First-principles data

Formula; Space group; System; Method; Remark; Activation energy for migration [eV]; Activation volume for migration (positive when the barrier increases with pressure) [Å³]; Minimum ∂Em/∂ε_biax over orientations, (001) plane, tensile strain positive [meV/%]; dE_m/dε for in-plane biaxial strain, (001) plane (ε > 0 in tension, max. over orientations) [meV/%]; (∂Em/∂ε)_min over orientations, uniaxial stress along [110], tension positive [meV/%]; Highest change in migration barrier per unit tensile strain over all orientations, uniaxial stress along [110] [meV/%]
zinc-blende ZnS; F-43m; Cu migration by the vacancy mechanism, path: the lowest for long-range travel, on Zn's site, paired with a vacancy of Zn, charge -2; GGA-PBEsol; not checked against measurements; 1.16; -4.5; -24; 99; -21; 82